Formula, Space group, System, Theory, Remark, Highest zone-center phonon [cm⁻¹]
monoclinic Al₃PAsSb, "Cm, monoclinic", strained +4.5% in shear between [010] and [001], PET-OMat-S+D3(BJ) (machine-learned potential), without LO-TO splitting, 423
Co2IrSi3, P4/mmm, on the lattice of Ru2IrSi3, MACE-MPA-0 (machine-learned potential), without LO-TO splitting, 305
rhombohedral AlGa₂BAs₄, "R3m, rhombohedral", -, PET-OMAD-S (machine-learned potential), without LO-TO splitting, 621
monoclinic Sn₂BaCs₂Te₄, "C2/m, monoclinic", -, optB88-vdW, without LO-TO splitting, 147
Sn2Ge4SiC, Fmm2, +2.4% uniaxial strain along [001], HSE03, without LO-TO splitting, 560
monoclinic SnZnCu₂O₄, "C2/m, monoclinic", -, PET-MAD-S 1.6 (machine-learned potential), without LO-TO splitting, 666
rhombohedral Zr₃SeS₅, "R3, rhombohedral", (0001) in-plane biaxial strain of +0.5%, HSE06+D3, without LO-TO splitting, 330
orthorhombic Al₃B₂As₅, "Imm2, orthorhombic", (100) in-plane biaxial strain of -1.5%, PET-MAD-S 1.6+D3(BJ) (machine-learned potential), without LO-TO splitting, 625
Ca2Si3O8, C2/m, -, GGA-PBEsol, without LO-TO splitting, 790
rhombohedral Ga₂InBP₄, "R3m, rhombohedral", "+1% biaxial strain parallel to (0001), zero out-of-plane strain", PET-OMat-S (machine-learned potential), without LO-TO splitting, 701
orthorhombic lanthanum silver oxysulfide, "Cmme, orthorhombic", fixed LaAuOS cell, r²SCAN, without LO-TO splitting, 459
tetragonal PtNb, "P4/mmm, tetragonal", -, BEEF-vdW, without LO-TO splitting, 182